DFT results

| Formula | Space group | Theory | Remark | Maximum local magnetic moment [Bohr magnetons] | Magnetization [T] | Magnetic energy difference ΔE = E_other − EFM (lowest-energy other order) [meV per magnetic atom] |
|---|---|---|---|---|---|---|
| PbRb3F6 | P21/c, monoclinic | r2SCAN | the magnetic order is undecided | 0.17 | 0.00 | 0.0 |